Simulation summary

Within r²SCAN, K2TlTaO4 [Fmm2] is found to have a hole effective mass along b of 2.2 m_0, an effective mass of holes in the c direction of 3.2 m_0 and an a-axis hole mass mh,a of 3.4 m_0. Within r²SCAN, AgPtF6 [#15] is found to have a mh* at 21° from [10−1] of 2.7 m_0, a mh* at 17° from [101] of 4.8 m_0 and a hole effective mass along b of 16 m_0. BiCuNiSe3 [#19] was studied in r²SCAN, where its hole effective mass along b equals 0.68 m_0, its effective mass of holes in the c direction equals 1.3 m_0 and its a-axis hole mass mh,a equals 1.9 m_0. Within r²SCAN, Cs4U3Mo3O20 [P1] is found to have a mh* (4° from b) of 5.6 m_0 and a m* of holes at 6° from the a-axis of 11 m_0. Ra3CdNb2O9 [#164] was studied in r²SCAN, where its hole eff. mass (ab plane) equals 1.9 m_0 and its effective mass of holes in the c direction equals 2.2 m_0. C8H6EuNO8 [#2] was studied in r2SCAN+rVV10, where its mh* at 15° from [101] equals 3.2 m_0, its mh* (11° from b) equals 10 m_0 and its mh* at 12° from [1−1−1] equals 34 m_0. Within r2SCAN+rVV10, HgGaAlSe4 [#82] is found to have a hole eff. mass (ab plane) of 1.1 m_0 and an effective mass of holes in the c direction of 0.96 m_0. Within r2SCAN+U+rVV10, TlSr2MnCl8 [#10] is found to have a hole effective mass along [10−1] of 0.59 m_0 and a hole effective mass along b of 1.1 m_0. Na(H2S)(SeH) [#12] was studied in r2SCAN+rVV10, where its hole effective mass at 17° from the a* axis equals 4.3 m_0, its hole effective mass along b equals 5.0 m_0 and its mh* (17° from c) equals 47 m_0. Sr2CeNpAs4 [P2/m] was studied in r2SCAN+rVV10, where its mh* (2° from c) equals 0.75 m_0, its hole effective mass along b equals 0.80 m_0 and its hole effective mass at 2° from the a* axis equals 5.5 m_0. Within r2SCAN+rVV10, C24H30Cl4N4O2 [#2] is found to have a hole effective mass along [01−1] of 1.4 m_0 and a mh* at 10° from [1−1−1] of 31 m_0. YCuOS [#129] was studied in r²SCAN, where its hole eff. mass (ab plane) equals 0.94 m_0 and its effective mass of holes in the c direction equals 4.0 m_0. Mg3HgS4 [Pmn21] was studied in r²SCAN, where its a-axis hole mass mh,a equals 1.1 m_0, its effective mass of holes in the c direction equals 2.5 m_0 and its hole effective mass along b equals 3.3 m_0. Within r2SCAN+rVV10, Rb2GaAlS4 [#70] is found to have an a-axis hole mass mh,a of 1.3 m_0, a hole effective mass along b of 1.5 m_0 and an effective mass of holes in the c direction of 22 m_0. Within r²SCAN, CoFeAlS4 [P4122] is found to have a hole eff. mass (ab plane) of 5.9 m_0 and an effective mass of holes in the c direction of 9.3 m_0. Within r2SCAN+U, AuCrO4 [#11] is found to have a hole effective mass along b of 0.21 m_0 and a m* of holes at 3° from the a-axis of 10 m_0.